cadmium–iridium neutral-atom pair in isolation, lowest-lying state found, measured from the free-atom dissociation limit; scalar-relativistic LDA (remark: not checked against measurements); E_int at R = 0.9 Å 445.0 eV; E_int at R = 1 Å 277.6 eV
gas-phase dissociative electron attachment e⁻ + Sn(SiMe3)Cl3 → SnCl3 + SiMe3⁻; ωB97M-V//ωB97X-D3(BJ) (remark: not checked against measurements); thermodynamic threshold energy at 0 K 2.26 eV
Ruddlesden-Popper phase Sr4Ti3O10 with 4 Ca substituted for Sr in a cell of 2 formula units, lowest arrangement found, stress-free, space group Aea2, the ideal Ruddlesden-Popper cell's axes a ≤ b, single domain at 0 K and fixed strain; DFT-LDA (remark: the same calculation in r2SCAN+rVV10 missed its lab check; the Ruddlesden-Popper cell can't hold tilts that may lower it; the cell is polar, so this may be a frozen ferroelectric's response); smallest principal value of the zero-frequency dielectric tensor 34.6; principal static dielectric constant ε2 (ε1 ≤ ε2 ≤ ε3) 80.2; highest principal value of the static permittivity tensor 101
SnO2 (P42/mnm) with As on 4.17% of the Sn sites (1.1×10²¹ cm⁻³), periodic array of neutral dopants, at the undoped r2SCAN lattice, no spin-orbit coupling; TASK on r²SCAN geometries (remark: not checked against measurements; the Fermi level is uncertain); EF relative to the CB edge 1.072 eV
chlorine–cadmium neutral-atom pair in isolation, lowest electronic state found, head-on collision, vs. center-of-mass energy; scalar-relativistic Hartree-Fock (remark: not checked against measurements); turning-point distance for a collision energy of 1 eV 1.886 angstrom; turning-point distance for a collision energy of 3 eV 1.783 angstrom; turning-point distance for a collision energy of 10 eV 1.589 angstrom; turning-point distance for a collision energy of 30 eV 1.346 angstrom; turning-point distance for a collision energy of 100 eV 1.048 angstrom; turning-point distance for a collision energy of 300 eV 0.809 angstrom
hydrogen-passivated Si(100)-2×1 surface with one hydrogen atom on each dimer atom, etch step H2O2(g) → OH (on the site's neighbour Si) + OH (on the site's own Si), with the surface's Si-Si parted (the first reaction of H2O2 near the Si-O back bond of (*O)2(*SiH)SiH; O inserted in two of its back bonds), supercell cross-section 1.18 nm²; HSE06-D3(BJ)//r²SCAN+rVV10 with a CCSD(T) cluster correction (remark: not checked against measurements); energy change on adsorption of the intact reactant (negative if bound) -0.26 eV; energy of the product state with respect to the non-interacting reactants -6.13 eV
the reaction SiH2CH3* → CH3* + SiH2* on Si-terminated C49-TiSi2(021) (axes a < c < b); RPBE//rev-vdW-DF2 (remark: not checked against measurements); reaction energy at infinite separation of the adsorbed species 0.20 eV
amorphous Al2O3 surface with an OH density of 7.2 nm⁻², tricarbonyl(cycloheptatriene)molybdenum adsorbed on a full inhibitor layer of ethanol (bound by EtOH + OH* → C2H5O* + H2O; 5.4 per nm²), less one molecule per cell,, simulation cell cross-section 1.11 nm²; optB88-vdW//r²SCAN+rVV10 (remark: not checked against measurements; one patch of a glass that a learned potential made; the slab has a lower form); adsorption energy for molecular (undissociated) adsorption, negative if favorable -1.17 eV
beryllium-doped tetragonal ZrO2 (space group P42/nmc) with Be on 3.12% of its cation sites and compensating vacancies on 1.56% of its O sites, 0% biaxial strain relative to the polar phase's (001) plane, lowest-energy orientation for this phase, one Zr31BeO63 SQS cell; DFT-LDA (remark: not checked against measurements); tr(ε∞)/3 5.43
Σ83 (119)[1-10] symmetric tilt grain boundary in diamond-cubic C; DFT (PBEsol) (remark: not checked against measurements; a lower structure may exist; may not be converged); work of separation (W_sep) 7.39 J/m²
ZrC in Fm-3m, slip by 1/2[110] on (001); LDA on r²SCAN geometries (remark: not checked against measurements); γ_usf with in-plane atomic positions held fixed and relaxation along the plane normal 3059 mJ/m²
monoclinic gallia, N dopant on an O site, 3-fold Ga-coordinated O site, mean distance 1.91 Å, total magnetic moment 1 μB for q = +4 and 0 μB for q = +3; DD-r²SCAN (remark: it has rearranged away from the named sites; the same atoms are lower as another defect; one charge is never the lowest (negative U); the spin is unsure; the host also self-traps holes; such barriers missed their lab check, and real ones can be far lower); classical activation energy for hole capture at charge +3, from the CC diagram 0.00 eV; activation barrier for capture of a hole at charge +3, Marcus model 0.00 eV
B20 CoSi(001) / 4 atomic planes of bcc Ta(110) / B20 CoSi(001) junction, layers given from bottom to top, coincidence supercell of 5:12:5 surface cells, strain ≤ 3.2%, close-packed directions rotated by 8° then 8° from one crystal to the next; PBEsol + Landauer transport (remark: the same calculation in r2SCAN missed its lab check on sharp joins of pure metals; an idealized interface; sensitive to the cell, as the crystal has few channels; its magnetic state is unsure); RA 40.6 fΩ m²; R̄ 74.7 %; area-normalised Landauer conductance, G/A 0.01841 ×10¹⁵ S/m²
Al/Zr-terminated D023 Al3Zr(110) with a flat, clean surface, smallest surface unit cell; LAK + Boltzmann transport (remark: the same calculation in r2SCAN missed its lab check on pure metals); fraction of drift momentum lost in surface scattering, 1 - p (0 if specular) 0.364; Δρ·d per surface, thick-film limit, averaged over current directions 17.98 μΩ cm nm; dρ/d(1/t) per surface in the thick-film limit, J ∥ [1-10] 14.48 μΩ cm nm; dρ/d(1/t) per surface in the thick-film limit, J ∥ [001] 21.71 μΩ cm nm; pre-relaxation diffuseness 1 - p of electron scattering (0 if perfectly specular) 0.305; slope of film resistivity versus inverse thickness per surface, thick-film limit, if surface scattering were fully diffuse 49.38 μΩ cm nm
CH2C(CH2)C(CH2)CH2 adsorbed on Ru/Si-terminated CsCl-type RuSi(110); rev-vdW-DF2; nearest surface Ru distance from adsorbate C 2.28 angstrom; r_max(C–C), adsorbate-internal bonds 1.47 angstrom
MIM structure with a monoclinic HfO2(010) dielectric, TiN(001) electrodes and 7.5 × 10¹⁴ cm⁻² of excess O, O atom (bonded to 2 Ti at 1.76 to 2.13 Å and 1 Hf at 2.09 Å; 3.1 Å from the defect's centre; 2.0 Å into the monoclinic HfO2(010) from the electrode's outer plane) at Si on Hf's site (3.4 Å into the monoclinic HfO2(010) from the electrode's outer plane) in a stack; PBEsol ΔSCF on r²SCAN geometries (remark: atoms' shifts narrowly missed their lab check; one small model of the interface); O 1s core-level shift relative to the same atom in the defect-free structure 0.07 eV; initial-state O 1s binding energy shift relative to the same atom in the defect-free structure 0.25 eV; O 1s chemical shift due to final-state effects, relative to the same atom in the defect-free system -0.18 eV